Calculated properties

* aluminum nitride AlN (P63mc, hexagonal), ordered substitutional alloy with C occupying 1/8 of the Al sites, wurtzite-type, uncharged Al7CN8 cell in space group P3m1, [0001] tensile loading with all other stresses relaxed to zero: r2SCAN meta-GGA (remark: run without spin, though a magnetic state lies lower at the highest stress) transverse strain ε⊥ orthogonal to [2-1-10] and the load under an applied tensile strain of 1% -0.2 %, transverse strain ε⊥ orthogonal to [2-1-10] and the load under an applied tensile strain of 2.5% -0.5 %, transverse strain ε⊥ orthogonal to [2-1-10] and the load under an applied tensile strain of 5% -0.8 %, transverse strain ε⊥ orthogonal to [2-1-10] and the load under an applied tensile strain of 6.2% -1.0 %, transverse strain ε⊥ orthogonal to [2-1-10] and the load under an applied tensile strain of 7.5% -1.2 %, transverse strain ε⊥ orthogonal to [2-1-10] and the load under an applied tensile strain of 8.1% -1.2 %
* hexagonal tantalum nitride TaN (P-6m2, hexagonal), structure type WC, [0001] tensile test with a constant 2 GPa equal triaxial tensile prestress, otherwise relaxed, stress and strain zeroed after prestressing: r2SCAN meta-GGA (remark: past the first instability in r2SCAN) ε_trans along [2-1-10] at ε_axial = +32.5% -1.7 %, ε_trans along [2-1-10] at ε_axial = +35% -1.7 %, ε_trans along [2-1-10] at ε_axial = +37.5% -1.8 %
* GaP (F-43m), in tension along [111], other stresses relaxed: r2SCAN meta-GGA transverse strain ε⊥ orthogonal to [1-10] and the load under an applied tensile strain of 15% -1.4 %, transverse strain ε⊥ orthogonal to [1-10] and the load under an applied tensile strain of 17.5% -1.3 %
* Si (Fd-3m, cubic), ordered substitutional alloy with As occupying 1/8 of the Si sites, Si7As (P-43m), uncharged cell, stretched in the [111] direction with all other strains free to relax: r2SCAN meta-GGA transverse strain ε⊥ orthogonal to [1-10] and the load under an applied tensile strain of 1% -0.3 %, transverse strain ε⊥ orthogonal to [1-10] and the load under an applied tensile strain of 2.5% -0.7 %, transverse strain ε⊥ orthogonal to [1-10] and the load under an applied tensile strain of 5% -1.3 %, transverse strain ε⊥ orthogonal to [1-10] and the load under an applied tensile strain of 7.5% -1.7 %, transverse strain ε⊥ orthogonal to [1-10] and the load under an applied tensile strain of 10% -1.9 %, transverse strain ε⊥ orthogonal to [1-10] and the load under an applied tensile strain of 12.5% -2.2 %